r2SCAN+rVV10 gives BiCdO₂Cl in P2₁/m a specific heat at constant volume at 298 K of 0.279 kJ/(kg K). r²SCAN predicts that CaCu5-type SrPt₅ has a resistivity temperature coefficient α at 300 K of 0.35 % per K, a 77 K resistivity of 3.6 μΩ-cm, a resistivity of a 8 nm nanowire along the most favorable of the three axes at 300 K of 20 μΩ-cm, a current-weighted carrier mean free path ℓ (300 K) of 8.1 nm, a Drude scattering time τ at 300 K of 12 fs and an electronic thermal conductivity LσT at 300 K (Wiedemann–Franz) of 42 W/m-K. r²SCAN predicts that Ba₂PbB₆O₁₂ in R3̄c has an rms atomic displacement of barium per Cartesian direction at 298 K of 0.114 Å, an rms atomic displacement of lead per Cartesian direction at 298 K of 0.112 Å, an rms atomic displacement of boron per Cartesian direction at 298 K of 0.115 Å and an rms atomic displacement of oxygen per Cartesian direction at 298 K of 0.134 Å. r2SCAN+U predicts that chromium metaphosphate in C2/c has a net magnetic moment μ of 0.00 μB/atom. r2SCAN+rVV10 predicts that MnAl2Te4 in I-4 has an rms atomic displacement of manganese per Cartesian direction at 0 K of 0.052 Å, an rms atomic displacement of aluminum per Cartesian direction at 0 K of 0.055 Å and an rms atomic displacement of tellurium per Cartesian direction at 0 K of 0.042 Å. r2SCAN+U predicts that chromium(II) orthosilicate in Fddd has a phonon cutoff frequency of 1014 cm^-1, a frequency of the highest longitudinal optical (LO) mode at the Γ point of 1004 cm^-1, a first moment of the normalized phonon density of states of 431 cm^-1, a Debye temperature θ_D from the average phonon frequency of 826 K, a largest phonon band gap of 273 cm^-1 and a zero-point energy of 80.1 meV per atom. PBEsol with spin–orbit coupling gives V₂WMo₂ in R3̄m a Drude plasma frequency of 6.1 eV, an rms electron speed at E_F of 0.60 ×10⁶ m/s, a D(E_F) including both spins of 0.58 per eV per atom, an electron-phonon coupling parameter λ_ep of 0.25, an electron–phonon transport coupling constant λ_tr of 0.25 and a phonon energy at 50% of the integrated transport EPC strength λ_tr of 28 meV. r2SCAN with spin–orbit coupling predicts that hole transport in Ca₃Si₃O₈(OH)₂ in P1̄ (remark: The holes are so heavy that they may hop rather than move in bands, which the calculation assumes) has a Seebeck coefficient (1e+18 cm⁻³ doping, 300 K) of 683 uV/K, a Seebeck coefficient (1e+19 cm⁻³ doping, 300 K) of 485 uV/K, a Seebeck coefficient (1e+20 cm⁻³ doping, 300 K) of 286 uV/K and a Seebeck coefficient (1e+21 cm⁻³ doping, 300 K) of 85 uV/K. r²SCAN predicts that YSc5N6 in C2/m (at 300 K) has a heat-carrier mean free path (median) of 66 nm, a median phonon group velocity (heat-carrying modes) of 5.1 km s⁻¹ and a median relaxation time of heat-carrying phonons of 12 ps. HSE06 with spin–orbit coupling predicts that hole transport in CaTe₂F₁₀ in C2/c has a Seebeck coefficient (1e+18 cm⁻³ doping, 300 K) of 686 uV/K, a Seebeck coefficient (1e+19 cm⁻³ doping, 300 K) of 488 uV/K, a Seebeck coefficient (1e+20 cm⁻³ doping, 300 K) of 293 uV/K and a Seebeck coefficient (1e+21 cm⁻³ doping, 300 K) of 124 uV/K. r²SCAN gives NaAsS₂ in P2₁/c an rms atomic displacement of sodium per Cartesian direction at 298 K of 0.161 Å, an rms atomic displacement of arsenic per Cartesian direction at 298 K of 0.136 Å and an rms atomic displacement of sulfur per Cartesian direction at 298 K of 0.142 Å. HSE06 with spin–orbit coupling gives mobile electrons in Sb₂TeSe₂ in R3̄m a Seebeck coefficient (1e+18 cm⁻³ doping, 900 K) of -121 uV/K, a Seebeck coefficient (1e+19 cm⁻³ doping, 900 K) of -341 uV/K, a Seebeck coefficient (1e+20 cm⁻³ doping, 900 K) of -220 uV/K and a Seebeck coefficient (1e+21 cm⁻³ doping, 900 K) of -114 uV/K.